Computed values

According to a mean-field microkinetic model on RPBE//rev-vdW-DF2 (worse than guessing on published processes), thermal atomic layer deposition of iridium on Ir(211) with Ir(MeCp)(cod) as precursor and O2 as co-reactant (doses: 10 Pa for 2 s then 100 Pa for 10 s, with 5 s purges, cod: 1,5-cyclooctadiene) (remark: this model missed its lab check; every site acts as a step edge in the model; the precursor already loosens a ligand as it lands; the model has no sink for the precursor's carbon, so any that stays limits growth; etching, with solid C favoured; that may be false, as this functional puts deposition too far uphill; etching may be this functional's error) has a net Ir growth per cycle (100 °C) of -0.43 atoms/nm² and a net Ir growth per cycle (200 °C) of -7.8 atoms/nm².